Calculated properties

| Compound | Space group | Case | Functional | Mean radial displacement of the defect's first coordination shell (positive outward) [Å] | Largest host-atom relaxation distance [Å] |
|---|---|---|---|---|---|
| rhombohedral Al<sub>2</sub>CdO<sub>6</sub>Sn | R3, #146 | Va<sub>Al</sub><sup>×</sup> (site 1 of 2), 40-atom simulation cell | r2SCAN | 0.207 | 0.449 |
| monoclinic Ge<sub>2</sub>SSb<sub>4</sub>Te<sub>7</sub> | Cm, #8 | Va<sub>Sb</sub><sup>×</sup> (site 2 of 4), 42-atom simulation cell | rVV10 | -0.078 | 0.245 |
| tetragonal BaIn<sub>6</sub>Zn | P4/mmm, #123 | Va<sub>In</sub><sup>×</sup> (next to 3 In and 2 Zn), 32-atom simulation cell | r2SCAN | -0.191 | 0.414 |
| trigonal Ag<sub>3</sub>AuIn<sub>2</sub>Ni<sub>6</sub> | P3m1, #156 | Va<sub>Ag</sub><sup>×</sup> (site 2 of 3), 36-atom simulation cell | r2SCAN | -0.040 | 0.149 |
| SrY4Se5 | R-3m | neutral Se vacancy (site 1 of 3), 30-atom cell | r2SCAN | -0.075 | 0.082 |
| monoclinic Al<sub>6</sub>Pd<sub>5</sub> | C2/m, #12 | Va<sub>Pd</sub><sup>×</sup> (site 1 of 3), 33-atom simulation cell | r2SCAN | -0.046 | 0.105 |
| W2S3Se | Imm2 | neutral Se vacancy, 24-atom cell | r2SCAN+D3(BJ) | -0.070 | 0.084 |
| rhombohedral AuBa<sub>2</sub>ClO<sub>2</sub> | R-3m, #166 | Va<sub>Ba</sub><sup>×</sup>, 42-atom simulation cell | r2SCAN | 0.453 | 0.458 |